a 6-atom Au cluster on Si(111), with one CH3 on each top Si atom, lowest form found, unreacted with the surface by rev-vdW-DF2 (remark: the same calculation in r2SCAN+rVV10 missed its lab check; may include a change of the surface itself; a larger cell may hold a lower, longer shape) -> energy to detach one atom as an isolated adatom 2.64 eV
gas-phase reaction Si(NMe2)3(OH) → Si(NMe2)2(OH) + NMe2 by PBE0-D3(BJ) (remark: not checked against measurements) -> bond dissociation enthalpy at 298 K 393.5 kJ/mol, reaction entropy at 298 K and 1 bar 203 J/(mol K)
polar orthorhombic (Pca21) Hf0.5Zr0.5O2 with Al on 6.25% of the cation sites and compensating vacancies on 1.56% of the O sites, (001) film at 0% biaxial strain, one quasi-random Hf15Zr15Al2O63 cell by DFT (PBEsol) (remark: not checked against measurements) -> mean static permittivity (at fixed strain) 26.8, static permittivity normal to the film (at fixed strain) 31.4, mean optical permittivity 5.21, static permittivity along the long axis a (at fixed strain) 21.7, static permittivity along b (at fixed strain) 27.2, static permittivity along the polar axis c (at fixed strain) 31.4
Cl in place of one Ru atom 2.3 Å below the stepped Ru(10-15) surface by BEEF-vdW on rescaled rev-vdW-DF2 geometries (remark: the same calculation in rev-vdW-DF2 missed its lab check on pure metals; metastable, as the impurity lies over 1 eV lower away from the site) -> substitution energy (Cl taken from gaseous HCl minus ½ H2, Ru returned to solid Ru) 4.26 eV, segregation energy (from the like site 3.9 Å deep, negative if this site is favored) -0.14 eV
HfSiO4 (I41/amd), Al on Si's site, charge -1, D2d symmetry, atom: the defect's Al, with 4 O as neighbours by DFT (r2SCAN) -> single-atom (Einstein) wavenumber (stiffest axis, with all other atoms held) 675 cm-1, single-atom (Einstein) wavenumber (middle axis, with all other atoms held) 514 cm-1, single-atom (Einstein) wavenumber (softest axis, with all other atoms held) 514 cm-1
titanium(IV) carbide (TiC) (No. 225), interstitial Mg (Mg_{i}) diffusion by RPBE on r²SCAN geometries (remark: not checked against measurements) -> migration barrier (in all three dimensions) 2.38 eV, solution energy at the highest saddle (against bulk Mg) 9.41 eV, energy of the true interstitial above the lowest form, where it takes a host atom's site 1.22 eV, migration barrier as a true interstitial, never resting on a host atom's site 1.16 eV
alpha-quartz SiO2 (P3221), C on Si's site next to F on O's site, charge 0, C1 symmetry, local vibrational mode: the 4th highest of 4, in a phonon gap by DFT (r2SCAN) (remark: its lab check passed, but had no case like this; may lie within the host's longitudinal optical band) -> harmonic wavenumber 886 cm-1
the reaction HN(CH3)2* → N(CH3)2* + H* on Si-terminated TiSi(210) (axes b < c < a) by harmonic transition-state theory on optB88-vdW//rev-vdW-DF2 (remark: the same calculation in rev-vdW-DF2 missed its lab check on barriers) -> log10 of the forward rate constant in s⁻¹ (200 °C) 3.8, log10 of the forward rate constant in s⁻¹ (300 °C) 5.6, log10 of the forward rate constant in s⁻¹ (400 °C) 6.8, log10 of the backward rate constant in s⁻¹ (300 °C, per site at unit coverages) 7.8, log10 of the reaction probability per collision from the gas (300 °C) -0.1